hybrid DFT (HSE06) predicts that the (110) surface of RuCo2Ni2Al5 (space group P4mm) (6.2 Å film) has a density of electronic states g(E) within roughly 0.2 eV on either side of the Fermi level of 0.293 states/eV per atom, a spin polarisation near the Fermi level of 2.25 % and a maximum local spin moment of 1.725 Bohr magnetons.